Computed values

| Compound | Space group | Method | Mean distance from Ti to its 11 nearest neighbours [Å] |
|---|---|---|---|
| Ni3P4PdTi3 | Pm | DFT-r2SCAN | 2.684 |